Simulation summary

arsenic trioxide (As$_{2}$O$_{3}$) (P2/c) by r2SCAN+D4 => net spin moment 0.00 μ_B/atom
RbY2SbSe5 (Pm) by r2SCAN+rVV10 => net spin moment 0.00 μ_B/atom
BIr$_{3}$La (Pm$\bar{3}$m) by DFT-PBE => net spin moment 0.00 μ_B/atom
F$_{3}$KLi$_{2}$ (Cmc2$_{1}$) by DFT-r2SCAN => net spin moment 0.00 μ_B/atom
BiCs$_{2}$I$_{6}$In (Fm$\bar{3}$m) by DFT-r2SCAN => net spin moment 0.00 μ_B/atom
As$_{4}$Br$_{5}$Cs$_{7}$Fe$_{4}$ (P4/mmm) by DFT-r2SCAN => net spin moment 0.00 μ_B/atom
AsCrTi (P$\bar{6}$2m) by DFT-r2SCAN => net spin moment 0.70 μ_B/atom
AlLiOsTa (F$\bar{4}$3m) by DFT-PBE => net spin moment 0.00 μ_B/atom
ε-iron oxyhydroxide by DFT-HSE06 => net spin moment 0.00 μ_B/atom
Eu$_{2}$F$_{2}$O$_{4}$S (C2/c) by r2SCAN+rVV10 (remark: the magnetic order is undecided) => net spin moment 1.56 μ_B/atom
Co$_{2}$Lu (I4$_{1}$/amd) by DFT-r2SCAN => net spin moment 0.76 μ_B/atom
MgSmZn$_{4}$ (F$\bar{4}$3m) by DFT-PBE (remark: 4f moments left out) => net spin moment 0.00 μ_B/atom
NiO$_{5}$PV (C2/c) by DFT-r2SCAN => net spin moment 0.50 μ_B/atom
rhodium(III) oxide (Rh$_{2}$O$_{3}$) (Pbca) by DFT-r2SCAN => net spin moment 0.00 μ_B/atom
Ba$_{2}$MoO$_{6}$Ta (Pmma) by DFT-r2SCAN => net spin moment 0.00 μ_B/atom
neodymium chromate(V) (NdCrO$_{4}$) (I4$_{1}$/amd) by r2SCAN+U (remark: 4f moments left out) => net spin moment 0.00 μ_B/atom
B$_{4}$CoNp (Pbam) by DFT-r2SCAN (remark: the magnetic order is undecided) => net spin moment 0.72 μ_B/atom
F$_{6}$IrRb$_{2}$ (P$\bar{3}$m1) by DFT-r2SCAN => net spin moment 0.00 μ_B/atom
delafossite silver indium oxide (R$\bar{3}$m) by DFT-r2SCAN => net spin moment 0.00 μ_B/atom
CuO$_{3}$P (R32) by DFT-PBE => net spin moment 0.00 μ_B/atom
ScZrAs2 (P4/mmm) by DFT-r2SCAN => net spin moment 0.00 μ_B/atom
C$_{4}$HfTa$_{3}$ (Pm$\bar{3}$m) by DFT-r2SCAN => net spin moment 0.00 μ_B/atom
Ho4Ni3Bi4 (P-43m) by DFT-PBE (remark: 4f moments left out) => net spin moment 0.00 μ_B/atom
BaO$_{6}$Pb$_{2}$W (R$\bar{3}$) by HSEsol => net spin moment 0.00 μ_B/atom
Co$_{2}$Ge$_{2}$Sm (I4/mmm) by DFT-PBE (remark: 4f moments left out) => net spin moment 0.00 μ_B/atom
NiSiO3 (R-3) by DFT-r2SCAN => net spin moment 0.00 μ_B/atom
C$_{2}$Cl$_{4}$F$_{2}$ (C2/m) by r2SCAN+rVV10 => net spin moment 0.00 μ_B/atom
antimony pentoxide (Sb$_{2}$O$_{5}$) (Fdd2) by DFT-r2SCAN => net spin moment 0.00 μ_B/atom
CdTl2C6Se2 (P63mc) by r2SCAN+rVV10 => net spin moment 0.00 μ_B/atom
CNTa$_{2}$ (R$\bar{3}$m) by DFT-r2SCAN => net spin moment 0.00 μ_B/atom
ZnPo (F-43m) by DFT-r2SCAN => net spin moment 0.00 μ_B/atom
uranium nitride bromide (UNBr) (P4/nmm) by HSE06+D3 => net spin moment 0.67 μ_B/atom